DFT results

| crystal | system | theory | remark | BE(Rh 3d5/2) relative to the Fermi edge with single-line experimental calibration [eV] | ΔE<sub>B</sub>(Rh 3d5/2) relative to the substrate line [eV] |
|---|---|---|---|---|---|
| bare Rh(111) surface | surface Rh atom (bonded to 9 Rh, and to O of the adsorbate; 0.1 Å above the adsorbate-free surface's top heavy atom) beside intact adsorbed SiMe3(OH), coverage 1.01 × 10¹⁴ cm⁻² | RPBE ΔSCF on r2SCAN+rVV10 geometries | its lab check passed, but had no case like this | 306.98 | -0.24 |